Calculated properties

- MgZrF6 in P4/mmm, +2.4% biaxial strain in the (001) plane: r2SCAN calculated E_g (direct) 0.714 eV
- carbon ditelluride (CTe2) in Pbcn: GLLB-SC (remark: doubtful) harmonic average of the effective mass of holes over crystal directions 0.503 mₑ
- C18H10S4 in P-1, at a pressure of 8 GPa: evGW0@r2SCAN calculated band gap E_g 1.29 eV
- Zr3W3C5 in Cm, under biaxial strain of +2% in the (001) plane, other dimensions fixed: rev-vdW-DF2 calculated band gap E_g 0.00 eV
- Ba2Mo2NO5 in P4/mmm: MS-PBEl formation energy per atom -2.08 eV/atom
- ordered Hf0.5Zr0.25Ti0.25O2 in C2/m: GW (G₀W₀@HSE06) calculated band gap E_g 4.64 eV
- Fe2Ni9As in P4/mmm, at a pressure of 5 GPa: PBEsol electronic DOS in a window of about ±0.4 eV centered on the Fermi energy 0.892 states/eV per atom, spin polarization near the Fermi level -45.38 %, maximum local spin moment 2.840 Bohr magnetons, magnetocrystalline anisotropy per atom (positive favours an easy axis over an easy plane) 0.005 meV/atom, K_u 0.075 MJ/m³, orbital moment of the most magnetic element 0.051 Bohr magnetons
- Sn3Zr2SSe9 in P3m1: r2SCAN+D3(BJ) density 5.538 g/cm3, avg. NN distance r_NN 2.686 Å, lattice constant a 3.793 Å, lattice constant c 30.83 Å, Sn-site bond length averaged over the 6 nearest neighbours 2.687 Å
- SrPd2In in Pmma, +2% biaxial strain in the (001) plane: PET-MAD-S 1.6 (machine-learned potential) cell volume per atom 23.3 Å^3/atom
- V3S2Te4 in P3m1, non-spin-polarized: rev-vdW-DF2 lattice constant a 3.415 Å, lattice constant c 19.88 Å, density 6.016 g/cm3, avg. NN distance r_NN 2.584 Å
- W2MoSe3STe2 in P1, P1 ordered phase, 38% dissimilar pairs: HSE06+D3 calculated band gap E_g 1.40 eV
- MnGaSn in I4/mmm, spins ferromagnetic: WC electronic DOS in a window of about ±0.4 eV centered on the Fermi energy 0.609 states/eV per atom, spin polarization near the Fermi level -7.60 %, maximum local spin moment 2.248 Bohr magnetons
- Cs2CrClBr5 in I4mm, under biaxial strain of +2.4% in the (001) plane: PET-OMat-S (machine-learned potential) cell volume per atom 36.4 Å^3/atom
- SrCaPt6Al4 in P6/mmm: PBEsol (remark: doubtful) electronic DOS in a window of about ±0.4 eV centered on the Fermi energy 0.266 states/eV per atom
- Ba2Au4InSi3 in P-4m2: PBEsol electronic DOS in a window of about ±0.2 eV centered on the Fermi energy 0.458 states/eV per atom, isotropic shear modulus μ (Hill approximation) 35.25 GPa, Young's modulus E in the Hill approximation 93.02 GPa, elastic constant C11 130.6 GPa, elastic constant C12 54.52 GPa, elastic constant C13 70.11 GPa
- ordered CrSeCl0.5I0.5 in Pmm2, under biaxial strain of +3% in the (001) plane: rev-vdW-DF2 maximum local spin moment 3.036 Bohr magnetons, strain energy E_s 14.51 meV/atom, average in-plane stress (tensile positive) 3.157 GPa